Computed values

We ran a learned potential, on slabs that it relaxed and DFT didn't on NaFe2F6 (P312) (face: (0 0 1)) and found that its Wulff-averaged surface energy from slabs optimized by a machine learning interatomic potential without DFT relaxation is 0.49 J/m^2, its area fraction of the dominant facet family in the Wulff shape (MLIP-relaxed slabs, no DFT relaxation) is 25 %, its Wulff shape flatness (MLIP-relaxed slabs, no DFT relaxation) is 1.63, its equilibrium crystal shape (ECS) elongation from MLFF-relaxed slabs without DFT relaxation is 1.01, its sphericity of the equilibrium crystal shape from slabs relaxed with a machine-learning potential rather than DFT is 0.89 and its area fraction of {001} facets in the Wulff shape (MLIP-relaxed slabs, no DFT relaxation) is 18 %.

We ran a learned potential, on slabs that it relaxed and DFT didn't on rhombohedral CoHfF6 (#148) and found that its Wulff-averaged surface energy from slabs optimized by a machine learning interatomic potential without DFT relaxation is 0.45 J/m^2, its area fraction of the dominant facet family in the Wulff shape (MLIP-relaxed slabs, no DFT relaxation) is 99 %, its Wulff shape flatness (MLIP-relaxed slabs, no DFT relaxation) is 1, its equilibrium crystal shape (ECS) elongation from MLFF-relaxed slabs without DFT relaxation is 1.04 and its sphericity of the equilibrium crystal shape from slabs relaxed with a machine-learning potential rather than DFT is 0.81.

When Li2Mn3F12 (P312) is calculated with a learned potential, on slabs that it relaxed and DFT didn't, the Wulff-averaged surface energy from slabs optimized by a machine learning interatomic potential without DFT relaxation is 0.59 J/m^2, the area fraction of the dominant facet family in the Wulff shape (MLIP-relaxed slabs, no DFT relaxation) is 35 %, the Wulff shape flatness (MLIP-relaxed slabs, no DFT relaxation) is 1.46, the equilibrium crystal shape (ECS) elongation from MLFF-relaxed slabs without DFT relaxation is 1 and the sphericity of the equilibrium crystal shape from slabs relaxed with a machine-learning potential rather than DFT is 0.94.

We ran a learned potential, on slabs that it relaxed and DFT didn't on Sr(OH)2·2H2O (Cm) and found that its Wulff-averaged surface energy from slabs optimized by a machine learning interatomic potential without DFT relaxation is 0.35 J/m^2, its area fraction of the dominant facet family in the Wulff shape (MLIP-relaxed slabs, no DFT relaxation) is 26 %, its Wulff shape flatness (MLIP-relaxed slabs, no DFT relaxation) is 1.45, its equilibrium crystal shape (ECS) elongation from MLFF-relaxed slabs without DFT relaxation is 1 and its sphericity of the equilibrium crystal shape from slabs relaxed with a machine-learning potential rather than DFT is 0.89.